DFT results

With PBEsol, we obtain for Cl1 F2 N1 Ti2 [Pmmm, no. 47] a density of states within about 0.2 eV of the Fermi level of 0.420 states/eV per atom.

With LDA, we obtain for S1 Se1 Zn2 [P3m1, no. 156] (-0.8% biaxial strain in the (0001) plane) a theoretical band gap of 1.52 eV.

Calculations on Cu1 In1 O8 W2 [C2/c, no. 15] (-2.4% biaxial strain in the (100) plane) with PBEsol yield a longest distance from In to its first shell of neighbours of 2.224 Å and a strain normal to the (100) plane of 2.565 %.

Calculations on Al1 Ga1 In2 Sb4 [Pmm2, no. 25] with LDA (remark: doubtful: it includes the strain energy of another functional's geometry) yield a formation energy of -0.08 eV/atom.